ωB97M-V/SMD//B3LYP-D4 gives the transition state in the aqueous oxidation of the Ge-Ge bond of GeH(GeH3)2-GeH3 (a cluster model of germanium) by H2O2 with F⁻ (3 further explicit waters, etchant at 1 mol/L, its parts already together, one-step oxidation; at this point: 2 Ge-O bonds form, Ge-Ge breaks, O-O breaks and H transfer) a Wiberg index of the scissile Ge–Ge bond to the leaving group of 0.75, an intrinsic atomic orbital (IAO) charge on the Ge center of 0.04 e, an IAO atomic charge on the departing Ge atom of 0.44 e and a Wiberg bond index (WBI) for the incipient Ge–O bond of 0.18.
ωB97M-V/SMD//B3LYP-D4 gives the second transition state in the aqueous oxidation of the Ge-Ge bond of Ge(OH)3-GeH3 (a cluster model of germanium) by H2O2 with NH3 (3 further explicit waters, etchant at 1 mol/L, its parts already together, multistep oxidation; at this point: Ge-O forms, Ge-Ge breaks, O-O breaks and 2 H transfers) (remark: probably too high, as this functional overestimates saddles with a long O-O bond) a Wiberg index of the scissile Ge–Ge bond to the leaving group of 0.58, an intrinsic atomic orbital (IAO) charge on the Ge center of 1.44 e and an IAO atomic charge on the departing Ge atom of 0.30 e.
ωB97M-V/SMD//B3LYP-D4 predicts that the second transition state in the aqueous cleavage of the Ge-Ge bond of Ge(GeH3)(OH)F-GeH3 (a cluster model of germanium) by water (3 further explicit waters, in pure water, associative path; at this point: Ge-Ge breaks) has a Wiberg index of the scissile Ge–Ge bond to the leaving group of 0.07, an intrinsic atomic orbital (IAO) charge on the Ge center of 1.37 e and an IAO atomic charge on the departing Ge atom of -0.38 e.
ωB97M-V/SMD//B3LYP-D4 predicts that the second transition state in the aqueous oxidation of the Ge-Ge bond of Ge(GeH3)(OH)2-GeH3 (a cluster model of germanium) by H2SO5 (3 further explicit waters, etchant at 1 mol/L, its parts already together, multistep oxidation; at this point: 2 Ge-O bonds form, Ge-Ge breaks, O-O breaks and 2 H transfers) (remark: probably too high, as this functional overestimates saddles with a long O-O bond) has a Wiberg index of the scissile Ge–Ge bond to the leaving group of 0.66, an intrinsic atomic orbital (IAO) charge on the Ge center of 1.00 e, an IAO atomic charge on the departing Ge atom of 0.32 e and a Wiberg bond index (WBI) for the incipient Ge–O bond of 0.07.
ωB97M-V/SMD//B3LYP-D4 predicts that the third transition state in the aqueous oxidation of the Ge-Ge bond of GeH(OH)2-GeH3 (a cluster model of germanium) by H2O2 with HF (3 further explicit waters, etchant at 1 mol/L, its parts already together, multistep oxidation; at this point: Ge-O forms, Ge-Ge breaks, O-O breaks and 2 H transfers) has a Wiberg index of the scissile Ge–Ge bond to the leaving group of 0.65, an intrinsic atomic orbital (IAO) charge on the Ge center of 1.19 e and an IAO atomic charge on the departing Ge atom of 0.24 e.